As1 Os1 Zr1 (10-10) (space group #189), film thickness 22.7 Å | GAM | workfunction 3.59 eV
Al3 Co1 La3 Si2, (10-10)-oriented slab, ~12 Å thick, indexed on the ordered crystal's axes, outermost La replaced by Lu | r2SCAN meta-GGA | workfunction 3.52 eV
YZrB4 (space group P6/mmm), (11-20) surface, 8.0 Å film | DFT (PBEsol) | workfunction 3.39 eV
Fe1 Ni8 Pt2, (100)-oriented slab, ~12 Å thick, indexed on the ordered crystal's axes, outermost Pt replaced by Pd | HSE12s (remark: doubtful) | workfunction 4.30 eV
B2 Mo2 V1 (1 0 1) (space group #127), film thickness 5.5 Å | HSE06 hybrid DFT | workfunction 3.93 eV
AgAuCuSn, (010) film, about 9 Å thick (on the ordered crystal's own axes), with Pd for the outermost Ag | r2SCAN meta-GGA | workfunction 4.65 eV
Al5 Co1 Cu2 Ru1 (0 1 0) (space group #44), film thickness 6.2 Å | r2SCAN meta-GGA (remark: doubtful) | workfunction 4.37 eV
RuO<sub>2</sub> (ruthenium(IV) oxide) (space group #12), (1 0 0) surface, film thickness 13.8 Å | r2SCAN meta-GGA | workfunction 5.79 eV [experiment: RuO2 (P42/mnm): work function = 4.9 eV]